orthorhombic Hf1 Mo2 Si2 Zr1 (No. 26), -0.8% biaxial strain in the (001) plane / PBEsol / density of states within about 0.4 eV of the Fermi level 0.457 states/eV per atom / energy relative to the unstrained cell 2.333 meV/atom / mean in-plane stress, positive in tension -2.765 GPa
monoclinic Mo1 Nb2 O8 V1 (No. 6) / PBE / density of states within about 0.4 eV of the Fermi level 0.510 states/eV per atom / spin polarisation near the Fermi level 21.58 % / largest spin moment on one atom 1.403 μB
tetragonal As3 Bi1 Fe4 Li4 (No. 99), -2.4% uniaxial strain along [001], other dimensions held / PBEsol / density of states within about 0.4 eV of the Fermi level 0.653 states/eV per atom / spin polarisation near the Fermi level -28.42 % / largest spin moment on one atom 0.377 μB
MoReS2Te2 (P3m1), +0.5% biaxial strain in the (0001) plane / PBE+D3(BJ) / density of states within about 0.4 eV of the Fermi level 0.467 states/eV per atom / energy relative to the unstrained cell 0.511 meV/atom / mean in-plane stress, positive in tension 0.764 GPa
monoclinic C2 Ge4 Si5 Sn1 (No. 8) / GFN1-xTB (tight binding) / density of states within about 0.4 eV of the Fermi level 0.091 states/eV per atom
hexagonal B4 Rh5 (No. 194), at 4 GPa / AM05 / density of states within about 0.4 eV of the Fermi level 0.323 states/eV per atom
Zr2Ta5C7 (C2/m), +1.6% uniaxial strain along [001] / r2SCAN / density of states within about 0.4 eV of the Fermi level 0.285 states/eV per atom
AuIn (P3m1), -3% biaxial strain in the (0001) plane, other dimensions held / PBE / density of states within about 0.4 eV of the Fermi level 0.330 states/eV per atom / energy relative to the unstrained cell 12.75 meV/atom / mean in-plane stress, positive in tension -3.200 GPa
tetragonal B2 Fe1 Ni1 (No. 109) / MS2 / density of states within about 0.4 eV of the Fermi level 0.356 states/eV per atom / spin polarisation near the Fermi level -1.97 % / largest spin moment on one atom 1.168 μB
hexagonal Au1 Co2 Sn1 (No. 187), no spin / LAK (remark: doubtful) / density of states within about 0.4 eV of the Fermi level 1.233 states/eV per atom
trigonal N8 Nb3 Ta3 V2 (No. 156), -3% uniaxial strain along [11-20] / r2SCAN / density of states within about 0.4 eV of the Fermi level 0.094 states/eV per atom / energy relative to the unstrained cell 17.76 meV/atom / uniaxial stress, positive in tension -18.81 GPa
monoclinic ordered MoS0.75Te1.25 (No. 6) / r2SCAN+D3(BJ) / density of states within about 0.4 eV of the Fermi level 0.295 states/eV per atom
hexagonal B4 Ce1 Ir6 Y1 (No. 191) / r2SCAN / density of states within about 0.4 eV of the Fermi level 0.434 states/eV per atom / spin polarisation near the Fermi level 28.13 % / largest spin moment on one atom 0.557 μB
cubic Al2 Cu1 Se4 (No. 227), on the lattice of CuCr2Se4 / WC (remark: doubtful) / density of states within about 0.4 eV of the Fermi level 0.445 states/eV per atom
monoclinic Ga1 S2 Se1 Ti2 (No. 5) / PBE / density of states within about 0.4 eV of the Fermi level 0.630 states/eV per atom
orthorhombic Ir2 O8 Ru1 Ti1 (No. 35), -1.6% uniaxial strain along [010] / PBE / density of states within about 0.4 eV of the Fermi level 0.491 states/eV per atom / energy relative to the unstrained cell 3.483 meV/atom / uniaxial stress, positive in tension -6.239 GPa
spinel cobalt orthogermanate / r2SCAN / density of states within about 0.4 eV of the Fermi level 0.524 states/eV per atom / spin polarisation near the Fermi level -100 % / largest spin moment on one atom 2.666 μB [experiment: ordered moment = 3.2 μB (cubic, for Co, 4.2 K)]
monoclinic Mo1 S8 Sn1 Ti2 (No. 12) / PBEsol / density of states within about 0.4 eV of the Fermi level 0.407 states/eV per atom
cubic Hf1 Nb1 O6 Pb2 (No. 225) / AM05 / density of states within about 0.4 eV of the Fermi level 0.386 states/eV per atom
hexagonal Al1 C2 W3 (No. 194), +2.25% shear strain between [11-20] and [0001] / LDA / density of states within about 0.4 eV of the Fermi level 0.648 states/eV per atom
monoclinic Ge1 Pd1 Pt1 Si1 (No. 6) / r2SCAN / density of states within about 0.4 eV of the Fermi level 0.245 states/eV per atom
SnPd4Te5Se5 (P3m1), -2.25% uniaxial strain along [1-100] / r2SCAN+rVV10 / density of states within about 0.4 eV of the Fermi level 0.454 states/eV per atom / energy relative to the unstrained cell 2.367 meV/atom / uniaxial stress, positive in tension -1.313 GPa
orthorhombic Fe1 Ni3 Si8 (No. 65) / r2SCAN / density of states within about 0.4 eV of the Fermi level 0.196 states/eV per atom
monoclinic Ge1 Sb7 Zr4 (No. 6), +1.6% biaxial strain in the (001) plane / PBEsol / density of states within about 0.4 eV of the Fermi level 0.325 states/eV per atom / energy relative to the unstrained cell 7.162 meV/atom / mean in-plane stress, positive in tension 3.061 GPa
monoclinic C5 W6 (No. 12) / LAK / density of states within about 0.4 eV of the Fermi level 0.305 states/eV per atom
trigonal Cr1 Mo2 N6 Ta3 (No. 156), +1% biaxial strain in the (0001) plane, other dimensions held / r2SCAN / density of states within about 0.4 eV of the Fermi level 0.434 states/eV per atom
hexagonal N6 Nb5 (No. 193), +1% biaxial strain in the (11-20) plane / r2SCAN (remark: doubtful) / density of states within about 0.4 eV of the Fermi level 0.286 states/eV per atom
tetragonal Ag2 Au4 Ni1 Pt1 (No. 123) / r2SCAN / density of states within about 0.4 eV of the Fermi level 0.457 states/eV per atom
trigonal C6 Nb1 Ta4 Ti1 (No. 156), +2.4% uniaxial strain along [0001] / PBEsol / density of states within about 0.4 eV of the Fermi level 0.319 states/eV per atom / energy relative to the unstrained cell 8.837 meV/atom / uniaxial stress, positive in tension 10.75 GPa
monoclinic Nb1 O4 V1 (No. 14) / PBE / density of states within about 0.4 eV of the Fermi level 0.411 states/eV per atom / spin polarisation near the Fermi level 77.48 % / largest spin moment on one atom 1.623 μB
cubic manganese disulfide (MnS2) (No. 227) / PBEsol / density of states within about 0.4 eV of the Fermi level 0.397 states/eV per atom / spin polarisation near the Fermi level -9.57 % / largest spin moment on one atom 2.699 μB [experiment: MnS2 (pyrite, Pa-3): ordered moment = 5 μB (for Mn)]
trigonal Bi1 I1 P1 Sb1 (No. 156) / LDA / density of states within about 0.4 eV of the Fermi level 0.401 states/eV per atom